{"formula": "CsRb2GaO3", "sg": "C2/m", "xc": "HSE06", "computed minimum direct energy gap [eV]": 4.13, "computed electronic band gap Eg with SOC included [eV]": 4.13}
{"formula": "La2OS2", "sg": "No. 14", "xc": "r2SCAN", "single-crystal elastic constant C46 [GPa]": -1.9}
{"formula": "La2ScIn", "sg": "P4/mmm", "xc": "r2SCAN", "reflectivity (450 nm) [%]": 57, "reflectivity (550 nm) [%]": 56, "reflectivity (633 nm) [%]": 63, "reflectivity (650 nm) [%]": 63}
{"formula": "Gd6TcO12", "sg": "R-3", "xc": "r2SCAN", "conduction-band effective mass [mₑ]": 6.10}
{"formula": "Sr2La4Sn3O2", "sg": "No. 139", "xc": "r2SCAN", "shear elastic modulus [GPa]": 28.8, "Young's modulus of elasticity [GPa]": 73.3, "Poisson's ratio (μ)": 0.27, "density [g/cm^3]": 5.62, "bulk modulus (K) [GPa]": 52.8, "Ranganathan–Ostoja-Starzewski anisotropy index": 0.34}
{"formula": "BaYTe2", "sg": "No. 160", "xc": "r2SCAN+rVV10", "EFG Vzz (Ba) [×10²¹ V/m²]": -7.88, "(Vxx − Vyy)/Vzz at the Ba site": 0.00, "unsigned quadrupole coupling constant (QCC) of Ba [MHz]": 45.0, "highest-frequency Ba NQR line [MHz]": 22.5, "EFG Vzz (Y) [×10²¹ V/m²]": -1.02, "(Vxx − Vyy)/Vzz at the Y site": 0.00}
{"formula": "Mg2IrZn", "sg": "No. 63", "xc": "r2SCAN", "mean ε2 over 800–2500 nm (interband only, no Drude term)": 22}
{"formula": "Mg2PtSn2", "sg": "No. 2", "xc": "r2SCAN", "minimum Pt–Sn interatomic distance [Å]": 2.70, "minimum Mg–Pt interatomic distance [Å]": 2.78}
{"formula": "La3ScSe6", "sg": "No. 58", "xc": "r2SCAN+rVV10", "average volume per atom [Å³ per atom]": 26.4}
{"formula": "K3Li2VF8", "sg": "No. 164", "xc": "HSE06", "computed VBM–CBM gap [eV]": 3.62}
{"formula": "C11H7ClFN3O", "sg": "No. 9", "xc": "HSE06", "computed VBM–CBM gap [eV]": 3.30}
{"formula": "Ba2Zn2ClF7", "sg": "No. 11", "xc": "r2SCAN", "density-of-states mass of conduction electrons [mₑ]": 0.55, "electron effective density of states (Nc) at 300 K [cm⁻³]": 1e+19, "CB1–CB2 separation [eV]": 1.91, "valence-band hole effective mass [mₑ]": 2.7, "hole density-of-states effective mass [mₑ]": 11, "valence-band effective DOS at 300 K [cm⁻³]": 8.6e+20}